DFT results

Task: estimate the r²SCAN+D3(BJ) result for a two-dimensional (2D) nanosheet of ordered In0.875Ga0.125Se0.625S0.375 (Pm) (layer number N = 1).
Answer: energy of formation -0.64 eV per atom

Task: estimate the MACE-MPA-0 (machine-learned potential) result for Cs2SrZn2S4 (C2/m).
Answer: energy of formation -1.25 eV per atom

Task: estimate the r²SCAN+rVV10 result for Zr2SSe3 (Pmn21).
Answer: energy of formation -1.64 eV per atom

Task: estimate the HSE06 result for Zr2Ni2InSb (I-42d).
Answer: energy of formation -0.76 eV per atom

Q: What does PBEsol give for Sc5Bi3S (P63/mcm)?
A: The energy of formation is -1.03 eV per atom.

In experiments on As2S3 (orpiment, P21/c), the formation enthalpy is -88.7 kJ/mol (single crystal, 298 K).
Task: estimate the rev-vdW-DF2 result for arsenic trisulfide (As2S3) (C2/m).
Answer: energy of formation -0.22 eV per atom

Q: What does rVV10 give for a two-dimensional (2D) nanosheet of SbGaTe3 (P21/m) (layer number N = 1)?
A: The energy of formation is -0.09 eV per atom.

Q: What does WC give for ordered SrTe1.5Se1.5 (Cm)?
A: The energy of formation is -0.96 eV per atom.